Calculated properties

When Co4GeTi (P-6m2) is calculated with PBE, the volume is 12 Å³ per atom.